{"formula": "interstitial H in amorphous In-Mg oxide (In:Mg = 5:1)", "case": "mean over sites", "xc": "DD-PBE0", "remark": "a learned potential made the glass; not checked against measurements; some of its traps are shallow in r2SCAN, and may ionise in a larger cell", "formation energy difference ΔEf (OH adjacent to two trapped electrons − hydride, q = -1) [eV]": -0.41}